compound  case  functional  remark  result
hydroxylated (001) surface of monoclinic HfO2 with 7.6 bridging OH groups per nm²  F atom (bonded to 2 Hf of the surface) of reacted MoF6 (split into F5MoO (with O from the slab, on Hf) and F (on Hf)), areal coverage of 0.95 per square nanometer  PBEsol ΔSCF on r²SCAN+rVV10 geometries  its lab check passed, but had no case like this; other products may be lower  binding energy E_b of the fluorine 1s level with respect to the vacuum level of the surface without adsorbates (calibrated to one measured line) 690.52 eV
silicon (100) surface (2×1) whose dimers each carry one hydrogen atom and one OH group, with all the groups on the same side of the row  F atom (bonded to Si of the surface; one of 2 alike) of reacted SF4 (split into F2S (with no bond to the surface) and 2 × F (on Si)), areal coverage of 0.85 per square nanometer  PBEsol ΔSCF on r²SCAN+rVV10 geometries  its lab check passed, but had no case like this; the surface is metastable, as it has a lower form; other products may be lower  binding energy E_b of the fluorine 1s level with respect to the vacuum level of the surface without adsorbates (calibrated to one measured line) 690.28 eV
bare Si0.5Ge0.5(100), with buckled dimers (p(2×2))  F atom (bonded to Si of the surface; one of 2 alike) of reacted SF6 (split into F3S (on Ge), F (on Ge) and 2 × F (on Si)), coverage 0.82 per nm²  r²SCAN ΔSCF on r²SCAN+rVV10 geometries  its lab check passed, but had no case like this; one random arrangement of the alloy; other products may be lower  binding energy E_b of the fluorine 1s level with respect to the vacuum level of the surface without adsorbates (calibrated to one measured line) 690.32 eV
bare wurtzite ZnO(10-10)  F atom (in F5Mo; bonded to Mo, and to Zn of the surface; F-Mo 2.09 Å, F-surface Zn 1.94 Å) of reacted MoF6 (split into F5MoO (with O from the slab, on Zn) and F (on Zn)), coverage 0.75 per nm²  PBEsol ΔSCF on r²SCAN+rVV10 geometries  its lab check passed, but had no case like this; other products may be lower  binding energy E_b of the fluorine 1s level with respect to the vacuum level of the surface without adsorbates (calibrated to one measured line) 689.65 eV
pristine aluminum (111) substrate  F atom (in F3S, which has no bond to the surface; bonded to S; F-S 1.58 Å; one of 2 alike) of reacted SF6 (split into F3S (with no bond to the surface) and 3 × F (on Al)), areal coverage of 0.91 per square nanometer  PBEsol ΔSCF on r²SCAN+rVV10 geometries  its lab check passed, but had no case like this; other products may be lower; a charge-transfer final state, so the main line may lie higher  F 1s BE (vs. E_F, one-point calibration to experiment) 686.48 eV
amorphous SiO2 with 4.1 OH per nm²  F atom (bonded to Si of the surface) of adsorbed atomic F, coverage 0.69 per nm²  HSE06 ΔSCF on r²SCAN+rVV10 geometries  its lab check passed, but had no case like this; one small patch, and a learned potential made the glass; the surface is metastable, as it has a lower form; a bond of the surface opens  binding energy E_b of the fluorine 1s level with respect to the vacuum level of the surface without adsorbates (calibrated to one measured line) 692.97 eV
hydroxylated anatase TiO2(001) at a terminal OH coverage of 4.7 nm⁻²  F atom (bonded to Si; one of 2 alike) of intact adsorbed SiF4, areal coverage of 0.78 per square nanometer  HSE06 ΔSCF on r²SCAN+rVV10 geometries  its lab check passed, but had no case like this; the real surface's full reconstruction is left out  binding energy E_b of the fluorine 1s level with respect to the vacuum level of the surface without adsorbates (calibrated to one measured line) 692.14 eV
bare (110) surface of rutile SnO2  F atom (bonded to Sn of the surface) of reacted MoF6 (split into F5Mo (on O and Sn) and F (on Sn)), areal coverage of 0.78 per square nanometer  r²SCAN ΔSCF on r²SCAN+rVV10 geometries  its lab check passed, but had no case like this; other products may be lower  binding energy E_b of the fluorine 1s level with respect to the vacuum level of the surface without adsorbates (calibrated to one measured line) 689.74 eV
bare AlN (10-10) substrate  F atom (bonded to C; one of 4 alike) of intact adsorbed hexafluoroacetylacetone (enol), areal coverage of 1.08 per square nanometer  HSE06 ΔSCF on r²SCAN+rVV10 geometries  its lab check passed, but had no case like this; at best metastable, as a reacted form is lower  binding energy E_b of the fluorine 1s level with respect to the vacuum level of the surface without adsorbates (calibrated to one measured line) 694.06 eV
GaN(0001) with three OH and one H2O per four outermost Ga atoms, one on each  F atom (in F6Mo; bonded to Mo; accepting an H bond from O; one of 4 alike) of reacted MoF6 (turned into F6MoO (with O from the slab, on Ga)), areal coverage of 0.95 per square nanometer  PBEsol ΔSCF on r²SCAN+rVV10 geometries  its lab check passed, but had no case like this; the slab has an unscreened polarization field; the surface is metastable, as it has a lower form; the slab's own field lowers the top's lines by roughly 0.2 eV against the substrate's; other products may be lower  binding energy E_b of the fluorine 1s level with respect to the vacuum level of the surface without adsorbates (calibrated to one measured line) 689.82 eV
Si-face 4H-SiC(0001) with 1 ML of H in on-top sites  F atom (bonded to Si of the surface; one of 2 alike) of reacted ClF3 (split into ClF (with no bond to the surface) and 2 × F (on Si)), areal coverage of 1.02 per square nanometer  r²SCAN ΔSCF on r²SCAN+rVV10 geometries  other products may be lower  binding energy E_b of the fluorine 1s level with respect to the vacuum level of the surface without adsorbates (calibrated to one measured line) 690.82 eV
bare monoclinic ZrO2(-111)  F atom (bonded to N; one of 3 alike) of intact adsorbed NF3, coverage 0.75 per nm²  r²SCAN ΔSCF on r²SCAN+rVV10 geometries  its lab check passed, but had no case like this; at best metastable, as a reacted form is lower; less sure, as electrons probably drifted into a level that the hole pulls down  binding energy E_b of the fluorine 1s level with respect to the vacuum level of the surface without adsorbates (calibrated to one measured line) 693.80 eV